With DFT-PBE, we obtain for MgIn2S4 [Imma, No. 74] a computed VBM–CBM gap of 0.89 eV.